DFT results

Within DFT (r2SCAN), VPt2Zn in P4/mmm is found to have a log-log slope of magnetic moment versus volume of 1.79 and a B of 204 GPa.
Zr$_{4}$GeSb in P4/mcc was studied in DFT (r2SCAN), where its R at λ = 450 nm equals 46 %, its R at λ = 550 nm equals 50 %, its R at λ = 633 nm equals 53 % and its R at λ = 650 nm equals 53 %.
Sr$_{2}$CoFeO$_{6}$ in Cmmm was studied in hybrid DFT (HSE06), where its theoretical band-gap energy equals 0.00 eV.
La$_{2}$Ag$_{6}$Zn$_{3}$ in P$\bar{6}$2m was studied in DFT (r2SCAN), where its small-sphere absorption in water over the 400–700 nm range equals 25 μm²/μm³ and its small-sphere absorption in water over the 700–1350 nm range equals 4.1 μm²/μm³.